Computed values

In experiments on Be2O4Si (phenacite, R-3), the linear thermal expansion coefficient is 6.4 10⁻⁶/K and the Grüneisen parameter is 1.02 (high-temperature limit, thermal expansion).
Task: estimate the r²SCAN, quasi-harmonic to first order result for Be2O4Si in Pmn2_1, orthorhombic.
Answer: mean linear thermal expansion coefficient at room temperature from r2SCAN 4.9 ×10⁻⁶ K⁻¹, r²SCAN mean coefficient of linear thermal expansion (CLTE) between 300 and 1000 K 7.5 ×10⁻⁶ K⁻¹, r2SCAN-calculated mean Grüneisen constant at room temperature 0.75 and r2SCAN thermal pressure coefficient at room temperature 1.94 MPa/K

Q: What does r²SCAN, quasi-harmonic to first order give for ordered Hf1.5Zr0.5NbAl in Pm, monoclinic?
A: The mean linear thermal expansion coefficient at room temperature from r2SCAN is 7.8 ×10⁻⁶ K⁻¹, the r2SCAN-calculated mean Grüneisen constant at room temperature is 1.40, the r2SCAN thermal pressure coefficient at room temperature is 2.87 MPa/K, the r2SCAN lattice thermal expansion coefficient (1/a)(da/dT) at room temperature is 11.5 ×10⁻⁶ K⁻¹, the linear thermal expansion coefficient along the b axis at room temperature (r2SCAN) is 2.5 ×10⁻⁶ K⁻¹ and the thermal expansion coefficient along the c axis at room temperature calculated with r2SCAN is 9.2 ×10⁻⁶ K⁻¹.

Q: What does r²SCAN, quasi-harmonic to first order give for elpasolite F6FeK2Na?
A: The mean linear thermal expansion coefficient at room temperature from r2SCAN is 27.6 ×10⁻⁶ K⁻¹, the r2SCAN-calculated mean Grüneisen constant at room temperature is 1.56 and the r2SCAN thermal pressure coefficient at room temperature is 3.97 MPa/K.

Task: estimate the r²SCAN, quasi-harmonic to first order result for AlAsO4 in Cmmm, orthorhombic.
Answer: mean linear thermal expansion coefficient at room temperature from r2SCAN 6.0 ×10⁻⁶ K⁻¹, r²SCAN mean coefficient of linear thermal expansion (CLTE) between 300 and 1000 K 7.9 ×10⁻⁶ K⁻¹, r2SCAN-calculated mean Grüneisen constant at room temperature 1.29 and r2SCAN thermal pressure coefficient at room temperature 3.85 MPa/K

Task: estimate the r²SCAN, quasi-harmonic to first order result for Al3HgNi2 in R-3m, rhombohedral.
Answer: mean linear thermal expansion coefficient at room temperature from r2SCAN 11.7 ×10⁻⁶ K⁻¹, r²SCAN mean coefficient of linear thermal expansion (CLTE) between 300 and 1000 K 12.6 ×10⁻⁶ K⁻¹, r2SCAN-calculated mean Grüneisen constant at room temperature 1.59 and r2SCAN thermal pressure coefficient at room temperature 3.91 MPa/K

Q: What does r²SCAN+rVV10, quasi-harmonic to first order give for BeGeHf2Te in P-6m2, hexagonal?
A: The mean linear thermal expansion coefficient at room temperature from r2SCAN is 8.4 ×10⁻⁶ K⁻¹, the r²SCAN mean coefficient of linear thermal expansion (CLTE) between 300 and 1000 K is 9.1 ×10⁻⁶ K⁻¹, the r2SCAN-calculated mean Grüneisen constant at room temperature is 1.53, the r2SCAN thermal pressure coefficient at room temperature is 3.10 MPa/K, the r2SCAN lattice thermal expansion coefficient (1/a)(da/dT) at room temperature is 7.3 ×10⁻⁶ K⁻¹ and the linear thermal expansion coefficient along the b axis at room temperature (r2SCAN) is 7.3 ×10⁻⁶ K⁻¹.

Q: What does r²SCAN, quasi-harmonic to first order give for Ac3Au3Sb4 in I-43d?
A: The mean linear thermal expansion coefficient at room temperature from r2SCAN is 14.1 ×10⁻⁶ K⁻¹, the r²SCAN mean coefficient of linear thermal expansion (CLTE) between 300 and 1000 K is 14.3 ×10⁻⁶ K⁻¹, the r2SCAN-calculated mean Grüneisen constant at room temperature is 2.12 and the r2SCAN thermal pressure coefficient at room temperature is 3.02 MPa/K.

Task: estimate the r²SCAN, quasi-harmonic to first order result for MgMn4S5 in I4/mmm.
Answer: mean linear thermal expansion coefficient at room temperature from r2SCAN 15.5 ×10⁻⁶ K⁻¹, r²SCAN mean coefficient of linear thermal expansion (CLTE) between 300 and 1000 K 16.3 ×10⁻⁶ K⁻¹, r2SCAN-calculated mean Grüneisen constant at room temperature 1.71 and r2SCAN thermal pressure coefficient at room temperature 3.77 MPa/K